Calculated properties

1. O2 on Rh(1 ML)/Ru(0001) with 3/4 ML O*: HSE06 O2 dissociation barrier 2.88 eV, O2 dissociative adsorption energy -1.19 eV, work function before O2 arrives 6.78 eV